Computed values

harmonic transition-state theory on optB88-vdW//rev-vdW-DF2 gives the reaction CCHCH2CC* → CCHCHCC* + H* on Ru(0001) (remark: the same calculation in rev-vdW-DF2 missed its lab check on barriers) a base-10 logarithm of the forward reaction rate constant in s⁻¹ at 200 °C of 4.7, a base-10 logarithm of the forward reaction rate constant in s⁻¹ at 300 °C of 6.1, a base-10 logarithm of the forward reaction rate constant in s⁻¹ at 400 °C of 7.2 and a common logarithm of the rate constant of the back reaction in s⁻¹ per site, at 300 °C and unit coverages of 4.1.